BaYCuTe2S in Cmcm, No. 63 by r2SCAN+rVV10 -> elastic tensor component C44 33.9 GPa, elastic tensor component C55 27.9 GPa, elastic tensor component C66 38.6 GPa
Ta2PtAl in P4mm by DFT (r2SCAN) -> optical reflectivity R at 450 nm 53 %, optical reflectivity R at 550 nm 61 %, optical reflectivity R at 633 nm 60 %, optical reflectivity R at 650 nm 59 %
Ca2AgAl4Si3 in P-4m2, No. 115 by DFT (r2SCAN) -> interband contribution to ε2 at 3 eV 19, interband contribution to ε2 at 5 eV 6.6
TlOsOBr4 in C2/m, No. 12 by r2SCAN+rVV10 -> electron occupation of the 2p subshell per oxygen atom 4.7, mean energy of the filled oxygen 2p states measured from the Fermi level -5.63 eV, electron occupation of the 4p subshell per bromine atom 5.2, mean energy of the filled bromine 4p states measured from the Fermi level -2.66 eV
HfZrFeRu in F-43m, No. 216 by DFT (r2SCAN) -> formation energy -0.41 eV atom⁻¹
ZnSeO4 in I-4, No. 82 by r2SCAN+SOC -> SOC-induced valence-band spin splitting 0.00 meV, SOC-induced conduction-band spin splitting 0.00 meV
Cs2CeAcSe4 in P2/m by r2SCAN+rVV10 -> shortest Ce–Se bond length 3.02 Å, shortest Ac–Se bond length 3.11 Å, shortest Cs–Se bond length 3.60 Å
Y3Sn7 in Cmmm, No. 65 by DFT (r2SCAN) -> volume 26.1 Å³ per atom